CdInSbS [R3m]
functional: r2SCAN+SOC
remark: doubtful: it includes the strain energy of another functional's geometry
formation energy from the elements: -0.5 eV per atom